We ran r2SCAN meta-GGA on a Ga atom (bonded to 4 O; 3.57 Å from the defect) at interstitial H (charge -1; as a hydroxyl; nearest metals In at 2.6 Å, Zn at 2.6 Å, Ga at 2.7 Å, Ga at 2.8 Å and In at 3.0 Å) in glassy InGaZnO4 (remark: not checked against measurements; a learned potential made the glass; metals trap two of the electrons, and in HSE06 such forms are almost never as stable as charge +1; includes a lasting rearrangement of the glass; without the cell's charged background, about 0.2 eV higher per unit of positive charge; with the core hole its sign may differ) and found that its Ga 1s XPS binding energy shift (initial-state approximation) referenced to the mean of all Ga sites in the defect-free film is -0.44 eV and its change in the atom's initial-state Ga 1s binding energy on introducing the defect is -0.12 eV.